Simulation summary

Q: What does rev-vdW-DF2 give for the band of the Si-O stretch of OH bonded to Si (3 modes per cell) at the reacting site after the step O-HfCl3* + N2H4 → O-HfCl2(NHNH2)* + HCl (earlier: HfCl4 binds at O-H and loses Cl as HCl) on Q³ α-cristobalite SiO2(101) surface (4.9 SiOH nm⁻²) (supercell cross-section 1.6 nm²) (remark: such values missed their lab check in r2SCAN+rVV10; the product may have lower forms)?
A: The intensity-weighted ⟨ν̃_harm⟩ is 931 cm-1.